Simulation summary

Q: What does harmonic transition-state theory on r2SCAN+rVV10//rev-vdW-DF2 give for CCCHCHCC* → CCHCHCC* + C* on Ir(100) (remark: the same calculation in rev-vdW-DF2 missed its lab check on barriers)?
A: The log10 of the forward rate constant in s⁻¹ at 200 °C is -1.7, the log10 of the forward rate constant in s⁻¹ at 300 °C is 0.9, the log10 of the forward rate constant in s⁻¹ at 400 °C is 2.8 and the log10(k_rev/s⁻¹) at 300 °C, per site at unit coverages is -0.3.

Q: What does harmonic transition-state theory on RPBE//rev-vdW-DF2 give for the transfer of one hydrogen atom from CH₃CH(CH₃)OH* to the surface, leaving CH₃CH(CH₃)O*, on Mo(110) initially covered with 2.3 EtCp groups/nm² (slab area 1.75 × 10⁻¹⁴ cm² per cell) (remark: may be too fast, as any rise to the separated fragments isn't counted; the reactant is unbound in this method, so this means little)?
A: The log10 of the forward rate constant in s⁻¹ at 200 °C is 8.5, the log10 of the forward rate constant in s⁻¹ at 300 °C is 9.3 and the log10 of the forward rate constant in s⁻¹ at 400 °C is 9.8.

Task: estimate the harmonic transition-state theory on rev-vdW-DF2 result for the reaction Rh(EtCp)(chd)* → Rh(cyclo[CH2CHCHCHCHCH])(EtCp)* + H* on Rh(111) precovered with 5.7 NH per nm² (1.57 nm² cell, chd: 1,3-cyclohexadiene) (remark: this method missed its lab check on clean surfaces' barriers; may be too fast, as any rise to the separated fragments isn't counted).
Answer: log10 of the forward rate constant in s⁻¹ at 200 °C 0.8, log10 of the forward rate constant in s⁻¹ at 300 °C 3.0, log10 of the forward rate constant in s⁻¹ at 400 °C 4.5 and log10 γ (reaction probability per gas-phase collision with the surface, no blocking by the layer, 300 °C) -6.8